DFT results

1. delta-TaN, r2SCAN-optimized geometry: r²SCAN + spin-orbit coupling (remark: the lattice has imaginary phonons at 295 K in one or more functionals) product ρλ of resistivity and mean free path (constant mean free path) 4.92 ×10⁻¹⁶ Ω m²
2. step in which adsorbed CH3NC(CH3)O and adsorbed O react to give adsorbed CH3C(O)NCH2 and adsorbed OH on Ru(10-15): harmonic transition-state theory on optB88-vdW//rev-vdW-DF2 (remark: the same calculation in rev-vdW-DF2 missed its lab check on barriers) log10 of the forward rate constant in s⁻¹ (200 °C, per site at unit coverages) -5.7, log10 of the forward rate constant in s⁻¹ (300 °C, per site at unit coverages) -2.6, log10 of the forward rate constant in s⁻¹ (400 °C, per site at unit coverages) -0.4, log10 of the backward rate constant in s⁻¹ (300 °C, per site at unit coverages) 0.5
3. Ir(acac)(CO)2 adsorbed on Ir(111) precovered with 5.0 O per nm², 1.61 nm² cell, acac: acetylacetonate: rev-vdW-DF2 (remark: this method missed its lab check on clean surfaces) adsorption energy (negative if bound) -2.49 eV, change in adsorption energy from the clean surface (positive if weaker) 0.50 eV
4. Nb [Im-3m], Co migration by the vacancy mechanism, on Nb's site, paired with a vacancy of Nb: r2SCAN meta-GGA Bader charge of Co (in the lowest state) -1.02 e, magnetic moment of Co (in the lowest state) 1.39 μB, relaxation volume (in the lowest state) -15.7 Å³, shortest Co-Nb distance (in the lowest state) 2.76 Å
5. gas-phase dissociative ionization e⁻ + AsH(tBu) → AsH⁺ + tBu + 2 e⁻: PBE0-D3(BJ)//ωB97X-D3(BJ) (remark: not checked against measurements) thermochemical threshold energy at 0 K 11.77 eV
6. zinc-blende BN, v_B-v_N, lowest-energy structure taken separately for each charge: HSE06 hybrid DFT (remark: not checked against measurements) relaxation volume (charge 0) 3.8 Å³, slope of the formation energy with tensile biaxial strain in the (001) plane (charge 0) -150 meV/%, slope of the formation energy with tensile strain under uniaxial stress along [110] (charge 0, minimum over orientations) -134 meV/%, slope of the formation energy with tensile strain under uniaxial stress along [110] (charge 0, maximum over orientations) -17 meV/%
7. wz-AlN:Be,Sn with 12.5% Be and 12.5% Sn as percentages of all cation sites, zero pressure, one Al36Be6Sn6N48 SQS: r²SCAN+rVV10 mean Bader charge of Al 2.50 e, mean Bader charge of Sn 2.04 e, mean Bader charge of Be 1.73 e, mean Bader charge of N -2.34 e
8. amorphous Si3N4 with 4.3 NH2 and 4.3 NH per nm², reaction N-H* + Hf(NMe2)4 → N-Hf(NMe2)3* + HNMe2 (Hf(NMe2)4 = tetrakis(dimethylamido)hafnium) at a full inhibitor layer of dichlorodimethylsilane (bound by SiMe2Cl2 + H* → SiC2H6Cl* + HCl; 2.6 per nm²), 1.16 nm² cell, gas at 10 Pa: transition-state theory on ωB97M-V//r²SCAN+rVV10 (remark: not checked against measurements; its edge-sharing tetrahedra may be unusually reactive; one patch of a glass that a learned potential made; the slab has a lower form; with estimated vibrations) log10 of the net rate per site in s⁻¹, ignoring competing reactions (150 °C) -16.4, log10 of the net rate per site in s⁻¹, ignoring competing reactions (250 °C) -14.5, log10 of the net rate per site in s⁻¹, ignoring competing reactions (350 °C) -13.3
9. CF4 on Si0.5Ge0.5(100) with mixed Si–Ge dimers, OH on the Si end and H on the Ge end, on alternate sides of the row, coverage 0.82 × 10¹⁴ cm⁻², molecular state: rev-vdW-DF2//r²SCAN+rVV10 (remark: not checked against measurements; one random arrangement of the alloy) adsorption energy (negative if bound) -0.17 eV
10. vacant O site at the 180° domain wall lying in the (100) plane of the polar o-phase (Pca2₁) of Hf0.5Zr0.5O2, DW with no tetragonal-mode reversal or polar-layer shift, alternating (001) cation planes, charge state +2, 3-coordinate O site at (0.25, 0.75, 0.25) of the nonpolar parent, 51 Å² of DW per defect, DW migration with O kept inside its cation tetrahedron: LDA on r²SCAN+rVV10 geometries (remark: not checked against measurements; depends on the cell's width) barrier for the same area of wall without the defect 0.293 eV
11. BMe3 adsorbed on hydroxylated monoclinic HfO2(-111), with 2.3 terminal OH and 2.3 bridging OH per nm², coverage 0.76 × 10¹⁴ cm⁻², molecular state: RPBE-D3//r²SCAN+rVV10 (remark: not checked against measurements) adsorption energy (negative if bound) -0.76 eV
12. WSi2 [#139], B_i defect, energetically preferred site, B with 4 Si and 4 W neighbors: r2SCAN meta-GGA (remark: rough, from a coarse k-mesh) relaxation volume 6.5 Å³
13. a 3-atom W cluster on Cu(100), unreacted with the surface: RPBE (remark: the same calculation in r2SCAN+rVV10 missed its lab check) energy of the heaped or upright form less the flat-lying form 1.23 eV
14. uncovered (111) face of aluminum, C atom (bonded to 3 H and C) of intact adsorbed EtSH, at a coverage of 0.91/nm²: r²SCAN ΔSCF on r²SCAN+rVV10 geometries (remark: not checked against measurements; the hole is probably overscreened in this small cell) core-level C 1s binding-energy shift (relative to C bonded to 3 H and C in gaseous EtSH, after adding the adsorbate-free surface's work function) -1.07 eV, final-state (screening) part of the C 1s shift (relative to C bonded to 3 H and C in gaseous EtSH, after adding the adsorbate-free surface's work function) -1.92 eV
15. SiBrI3 on the Si-terminated (10-12) surface of TaSi2: r²SCAN+rVV10//rev-vdW-DF2 (remark: the same calculation in rev-vdW-DF2 missed its lab check; some starts fell apart, so it may be short-lived) adsorption energy (negative if bound) -0.72 eV, formation energy (against HBr(g), SiH4(g), HI(g) and H2(g)) -3.56 eV
16. hydroxylated monoclinic ZrO2(-111) with 4.5×10¹⁴ cm⁻² bridging OH groups, reaction (O)2Zr(NEtMe)2* + H2O → (O)2Zr(NEtMe)(OH)* + HNEtMe (co-reactant's ligand exchange; following O-H* + Zr(NEtMe)4 → O-Zr(NEtMe)3* + HNEtMe and then O-H* + O-Zr(NEtMe)3* → (O)2Zr(NEtMe)2* + HNEtMe; the grafted Zr is bonded to four O of the surface), periodic surface cell, 1.33 nm²: rev-vdW-DF2//r²SCAN+rVV10 (remark: not checked against measurements; the reference surface relaxed to a lower form) adsorption energy before reaction (negative if bound) -1.24 eV, reaction energy (from the separated reactants to the separated products) 0.71 eV, reaction energy (from the separated reactants to the separated products, at the best site found) -0.43 eV, reaction energy (from the separated reactants to the adsorbed products, before desorption) -1.13 eV, desorption energy of the gaseous product 1.84 eV
17. MoSi2, surface step with line direction [001] on the (110) plane, C11b structure, unreconstructed, one layer high, from the vicinal (320) surface with terraces 11.3 Å wide: r²SCAN+rVV10 on rescaled PBEsol geometries (remark: such dipoles came out smaller than the few measured ones) step dipole moment per period (positive if it lowers the work function) -0.716 D
18. clean (110) facet of W, (tert-butylimido)tris(dimethylamido)tantalum adsorbed on a full inhibitor layer of (dimethylamino)trimethylsilane (bound by SiMe3(NMe2) → SiC5H14N* + ½ H2; 2.0 per nm²), simulation cell cross-section 1.48 nm²: transition-state theory on optB88-vdW//r²SCAN+rVV10 (remark: not checked against measurements; with estimated vibrations) log10 of the rate constant of molecular desorption in s⁻¹ (150 °C) 9.5, log10 of the rate constant of molecular desorption in s⁻¹ (250 °C) 11.5, log10 of the rate constant of molecular desorption in s⁻¹ (350 °C) 12.8
19. SrTiO3 [#9]: HSE06 on r²SCAN+rVV10 geometries (remark: its symmetry isn't settled) theoretical band gap 3.49 eV [lab value: SrTiO3 (perovskite): band gap 3.2 eV (indirect, approximate)]
20. [Ni(C7H5N2)(H2O)5]⁺ dissolved in water, octahedral, triplet, ligand bound by 1 ring N; ligand, in any protonation state: benzimidazole: ωB97M-V/SMD//B3LYP-D4 with no outer waters intrinsic atomic orbital charge on Ni 1.38 e, intrinsic atomic orbital charge on the benzimidazole ligand -0.82 e, mean intrinsic atomic orbital charge per water ligand 0.09 e, intrinsic atomic orbital charge on the most positive H 0.432 e, spin population on Ni 1.77
21. V_Ge near the fully strained Si0.75Ge0.25/Si(001) heterointerface, interface 1, 2.1 Å into Si0.75Ge0.25, 4×Si coordination: HISS (remark: one site in one model; a nearby site is lower; a lower state of another sort isn't counted; the same calculation in HSE06 missed its lab check) transition level above valence band of Si0.75Ge0.25 (+1/0) 0.12 eV, transition level above valence band of Si0.75Ge0.25 (0/-1) 0.65 eV, transition level above valence band of Si0.75Ge0.25 (-1/-2) 0.84 eV
22. gas-phase reaction SbH2(SiMe3) → SbH2 + SiMe3: PBE0-D3(BJ) Sb-Si distance to the leaving ligand in the reactant 2.587 Å, total Wiberg-Mayer bond order to the leaving ligand 0.94, relaxed force constant of the bond that breaks 132 N/m, Bader charge on the leaving ligand in the reactant 0.18 e, electronic dissociation energy to unrelaxed fragments 260 kJ/mol
23. H⁺ fragment ion production via e⁻ + NbH4 → NbH3 + H⁺ + 2e⁻ in the gas phase: PBE0-D3(BJ)//ωB97X-D3(BJ) (remark: not checked against measurements; a structure keeps a stray imaginary mode) thermochemical threshold energy at 0 K 16.26 eV
24. I in place of one Ni atom 2.0 Å below the ferromagnetic Ni(111) surface: BEEF-vdW on rescaled rev-vdW-DF2 geometries (remark: the same calculation in rev-vdW-DF2 missed its lab check on pure metals) substitution energy (I taken from gaseous HI minus ½ H2, Ni returned to ferromagnetic solid Ni) 2.40 eV, segregation energy (from the like site 4.0 Å deep, negative if this site is favored) 0.05 eV